Simulation summary

ZnC4O4·2H2O (C2/c, No. 15)
functional: r²SCAN+rVV10
DFT (r2SCAN+rVV10) work of adhesion to the silver (111) surface: 0.36 J/m2

BaTiOF4 (Pbcm, No. 57)
functional: r²SCAN+rVV10
DFT (r2SCAN+rVV10) work of adhesion to the silver (111) surface: 0.46 J/m2
interface energy with Ag(111) (r2SCAN+rVV10): 1.22 J/m2
ratio of work of adhesion to work of cohesion for the interface with Ag(111) (DFT, r2SCAN+rVV10): 0.20

Mg4TiN4 (Cmcm, No. 63), partner: Ag(111)
functional: r²SCAN+rVV10
DFT (r2SCAN+rVV10) work of adhesion to the silver (111) surface: 1.21 J/m2
ratio of work of adhesion to work of cohesion for the interface with Ag(111) (DFT, r2SCAN+rVV10): 0.51
interface energy with Ag(111) (r2SCAN+rVV10): 1.69 J/m2

wurtzite-stannite Cu2CdGeS4
functional: r²SCAN+rVV10
DFT (r2SCAN+rVV10) work of adhesion to the silver (111) surface: 0.78 J/m2
interface energy with Ag(111) (r2SCAN+rVV10): 0.78 J/m2
ratio of work of adhesion to work of cohesion for the interface with Ag(111) (DFT, r2SCAN+rVV10): 0.33

HfSi2O6 (C2/c), partner: Ag(111), face: (1 1 0)
functional: r²SCAN+rVV10
DFT (r2SCAN+rVV10) work of adhesion to the silver (111) surface: 0.62 J/m2
ratio of work of adhesion to work of cohesion for the interface with Ag(111) (DFT, r2SCAN+rVV10): 0.26
interface energy with Ag(111) (r2SCAN+rVV10): 1.73 J/m2

RbY(SeO3)2 (Pnma, No. 62)
functional: r²SCAN+rVV10
DFT (r2SCAN+rVV10) work of adhesion to the silver (111) surface: 0.43 J/m2

BaTiO3 (Amm2), partner: Ag(111), face: (1 0 0)
functional: r²SCAN+rVV10
DFT (r2SCAN+rVV10) work of adhesion to the silver (111) surface: 0.89 J/m2
ratio of work of adhesion to work of cohesion for the interface with Ag(111) (DFT, r2SCAN+rVV10): 0.38